DFT (r2SCAN) predicts that a dilute solid solution of tungsten in monoclinic Ti5N2 (C2/c) has a W solution energy E_sol of 0.86 eV, a ΔH_sol(W) at saturation of 0.97 eV and a lattice volume change per dissolved tungsten atom of -1.7 Å3.
r²SCAN+rVV10 predicts that Ru2Pt (P63/mmc) has a shear modulus of elasticity of 126 GPa and a modulus of elasticity in tension of 333 GPa.
DFT (r2SCAN) predicts that wolframite InNbO4 has a degree of elongation of the equilibrium particle shape of 1.27, a Wulff shape flatness of 1.15, a percentage area of the main crystallographic form in the equilibrium habit of 36 %, a mean surface energy of the equilibrium morphology of 1.077 J/m^2, a nanoparticle formation energy (size 5 nm) of -2.402 eV atom⁻¹ and a sphericity Ψ of the equilibrium particle shape of 0.90.
G0W0@r²SCAN, with spin-orbit coupling where it matters, at 300 K gives 2H-SiC (P63mc) (start: r²SCAN, carriers: holes) a hole DOS effective mass (G0W0) of 1.66 m_e.
r²SCAN+rVV10 predicts that PbCuAsO4 (P-1) has a net spin moment of 0.00 Bohr magnetons per atom.
DFT (r2SCAN) gives monoclinic Ba2Mg3Si4 (C2/m) a ΔHf of -0.41 eV atom⁻¹.
the study of doping limits (r²SCAN+rVV10, against HSE06's band edges) predicts that monoclinic BiCuO2 (P21/m) has an n-type Fermi-level pinning position below the conduction band edge of 0.13 eV and a p-type doping limit relative to the valence band maximum of -0.06 eV.
DFT (r2SCAN) predicts that orthorhombic ScNiZn (Cmcm) has a shear modulus of elasticity of 52 GPa and a modulus of elasticity in tension of 136 GPa.
DFT-PBEsol predicts that the (310) surface of tetragonal Sc5GeTe4 (I4/m) has a workfunction of 3.63 eV.
r²SCAN+rVV10 predicts that trigonal Na2Sn(OH)6 (P-3) has a net spin moment of 0.00 Bohr magnetons per atom.
DFT-PBEsol gives cubic Pr3Ni6Si2 (Im-3m) a shear modulus of elasticity of 60 GPa and a modulus of elasticity in tension of 153 GPa.
HSE06+D3 gives ZnSe a ΔHf of -0.83 eV atom⁻¹. Experimentally, ZnSe (F-43m) has a formation enthalpy of -38 kcal/mol, or -0.824 eV/atom (298 K).
DFT (r2SCAN) gives Ba24NiSn7O40 (I-4) (remark: the magnetic order is undecided) a largest site-resolved magnetic moment of 1.90 μB, a magnetization of 0.03 T, an absolute value of the spin polarization at EF of 90 % and a min(E_non-FM) − EFM of 0.0 meV per magnetic atom.
DFT (r2SCAN) gives Ti2Al (P63/mmc) a ΔHf of -0.34 eV atom⁻¹.
hybrid DFT (HSE06) gives Ag2AuSbS4 (I-42m) an atomic volume of 24.2 Å³/atom.
RPBE gives the (010) surface of ScGa2 (Cmmm) (remark: on (010), O next to Sc, H to Ga and Sc) a dissociative adsorption barrier of gas-phase H2O (RPBE) of 0.19 eV, a RPBE activation energy for H2O* dissociation of 0.74 eV, an ETS for H2O dissociation in RPBE of 0.185 eV and a final-state energy EFS for H2O dissociation (adjacent fragments, RPBE) of -0.83 eV.
r²SCAN+rVV10 gives half-Heusler YNiSb a density of 7.13 g/cm^3, a formation energy ΔEcp relative to the most competing phases of -60 meV/atom and an E_coh per atom of 5.01 eV atom⁻¹.
DFT (r2SCAN) predicts that the (10-1) surface of monoclinic SrLa7Cu4Sn4O24 (Pm) has an E_surf of 1.14 J/m^2.
DFT (r2SCAN) predicts that the (100) surface of orthorhombic NbPt (Pmma) has an E_surf of 2.30 J/m^2.
DFT (r2SCAN) gives monoclinic Cu2ZnSiTe3S (Cm) a density of 5.46 g/cm^3, a formation energy ΔEcp relative to the most competing phases of 48 meV/atom and an E_coh per atom of 3.27 eV atom⁻¹.
the study of a defect (r²SCAN, against HSE06's band edges, with one trapped carrier's self-interaction removed) gives Ge on Ga's site in AgZn3GaS5 (P1) a defect formation energy for a midgap Fermi level, minimized over the allowed atomic chemical potentials of 0.41 eV.
hybrid DFT (HSE06) predicts that tetragonal KInAl2Te4 (I422) has a calculated energy band gap of 2.62 eV.
r²SCAN+rVV10 predicts that the (103) surface of YZrRu2 (P4/mmm) has a workfunction of 3.54 eV.
HSE06+D3 gives LiCuIn2Te4 (I-4) an atomic volume of 29.8 Å³/atom.
DFT (r2SCAN) gives rhombohedral Ba6SrZr(BO3)6 (R-3) an atomic volume of 14.6 Å³/atom.
r²SCAN+rVV10 predicts that tetragonal Cs2CaBr4 (I4/mmm) has a bulk modulus K of 18 GPa.
DFT (r2SCAN) gives a dilute solid solution of carbon in orthorhombic HfZr4N6 (Cmcm) a heat of solution of carbon on the nitrogen sublattice of 0.81 eV, a heat of solution of carbon on the nitrogen sublattice at the solubility limit of 0.81 eV and a volume change per C atom substituting for N of 2.8 Å3.
DFT (r2SCAN) predicts that MnAlSi (I4mm) has a density of 5.13 g/cm^3, a formation energy ΔEcp relative to the most competing phases of 28 meV/atom and an E_coh per atom of 4.12 eV atom⁻¹.
r²SCAN+rVV10 predicts that tetragonal Ra2Ca2Bi2S (I4/mmm) has a hydrogenic donor binding energy of 9.4 meV, a donor Bohr radius of 33.5 Å and a static relative permittivity εr screening a point charge of 22.3.
DD-RSH-CAM predicts that tetragonal SiS2 has a calculated DD-RSH-CAM minimum direct gap minus fundamental gap of 0.00 eV.
DFT (r2SCAN) predicts that W5Si3 (I4/mcm) has a bulk modulus K of 288 GPa.
r²SCAN+U predicts that orthorhombic ZnNiSi2O6 (Pbca) has a shear modulus of elasticity of 64 GPa and a modulus of elasticity in tension of 154 GPa.